[LAK on r2SCAN geometries] amorphous GaZnO_x (Ga/Zn = 5/1), Ga atom (bonded to 5 O; 3.49 Å from the defect) at an O vacancy with one H 2.1 Å away (charge -1; as H on metal; the missing O was bonded to 3 Ga; the metals nearest to the vacant site are Ga at 1.5 Å, Ga at 1.7 Å, Ga at 2.5 Å, Ga at 3.5 Å and Zn at 3.5 Å) (remark: such values missed their lab check; a learned potential made the glass; metals trap two of the electrons; the sign means little, as η is near 1): quadrupole coupling C_Q of ⁷¹Ga = -11.3 MHz